First-principles data

When hexagonal Ni3Sn (biaxial ε∥ = +1.6%, (10-10) plane) is calculated with SevenNet-l3i5 (machine-learned potential), the energy relative to the unstrained cell is 4.245 meV/atom and the mean in-plane stress, positive in tension is 3.233 GPa.
We ran DFT (r2SCAN) on P1 Rh1 S1 (P213, No. 198) and found that its shear modulus (Hill average) is 116.2 GPa, its Young's modulus (Hill average) is 284.8 GPa, its elastic constant C11 is 386.0 GPa, its elastic constant C12 is 66.41 GPa and its elastic constant C44 is 93.71 GPa.